DFT results

With r2SCAN, we obtain for Sc12Co2IrSnSi2 (Immm, #71) a maximum atomic magnetic moment μ_max of 0.55 Bohr magnetons, a magnetic polarization J of 0.00 T and an energy advantage of parallel spin alignment over the best alternative arrangement of -5 meV per magnetic atom. Calculations on PbZnO2 (Pnnm, #58) with r2SCAN yield an E_form of -1.4 eV per atom. With r2SCAN+rVV10, we obtain for ordered Mg0.5Cd0.5Te (Pna21, #33) a maximum eigenvalue of the hole effective-mass tensor of 1.40 m0, a separation ΔE between the top valence band and the next lower band at the hole band edge of 0.00 eV, a smallest separation ΔE_min to the next band for near-edge hole states of 0.00 eV and an absolute VBM offset between spin channels of 0.00 eV. Calculations on ZnPo (P63mc) with r2SCAN+rVV10 yield an E_form of -0.3 eV per atom. With r2SCANh, we obtain for Cd16Ge16AsN31 (P1, #1) a magnetic moment per atom of 0.0 μB per atom. Calculations on MgCoGa2 (I4/mmm, #139) with r2SCAN yield a magnetic moment per atom of 0.0 μB per atom. With r2SCAN+rVV10, we obtain for Rh2Ge3Te3 (Cc, #9) a bulk modulus B of 94 GPa. Calculations on K3Na3AlO4F (P63mc, #186) with r2SCAN yield a mean atomic volume of 15 A^3/atom. With r2SCAN+rVV10, we obtain for the (001) surface of CsSi3BP4 (P21/m) (against: Si) an ionisation potential from a semi-local functional of 1.54 eV and a semi-local DFT electron affinity (EA) of -0.12 eV. Calculations on GaTeCl (Pnma, #62) with r2SCAN+rVV10 yield a volumetric mass density of 4.30 g cm⁻³, an energy above the lowest-energy combination of other phases of 15 meV/atom and a cohesive energy of 3.14 eV per atom. Measurements on GaTeCl (phase not stated) find a density of 4.17 g/cm³. Calculations on Li2Pd3Be2 (I4/mmm, #139) with r2SCAN yield a volumetric mass density of 6.58 g cm⁻³, an energy above the lowest-energy combination of other phases of 10 meV/atom, a cohesive energy of 3.78 eV per atom and a D(EF) of 0.18 per eV per atom. With PBEsol, we obtain for the (111) surface plane of Hf2AlGe (Amm2, #38) a specific surface energy of 1.8 J m⁻². Calculations on the (170) surface plane of CaPtGa2 (Cmcm, #63) with r2SCAN yield a specific surface energy of 1.0 J m⁻². Calculations on Nd2Ni2S (R-3m, #166) with r2SCAN (remark: 4f moments left out; the magnetic order is undecided) yield a magnetic moment per atom of 0.0 μB per atom. With r2SCAN+D4, we obtain for HfGeTe4 (Cmc21, #36) a shear modulus μ of 19 GPa and a Young's modulus E of 46 GPa. With r2SCAN+D4, we obtain for ScHfAsS2 (R-3m) an E_form of -1.7 eV per atom.